PBEsol + transition-state theory with r2SCAN vibrations run on tetragonal Al3Ta (space group I4/mmm, #139), TiAl3-type (D0_22), 0.2 at.% Al-rich (remark: the same calculation in r2SCAN missed its lab check on diffusion in compounds; a lower path may exist) finished: Arrhenius activation energy at 300 °C of the net-transport (not tracer) diffusivity of Ta (in the basal plane) = 4.19 eV, log10 of the net-transport (not tracer) diffusivity of Ta in cm²/s at 100 °C (in the basal plane) = -58.1, log10 of the net-transport (not tracer) diffusivity of Ta in cm²/s at 300 °C (in the basal plane) = -38.4, log10 of the net-transport (not tracer) diffusivity of Ta in cm²/s at 400 °C (in the basal plane) = -32.9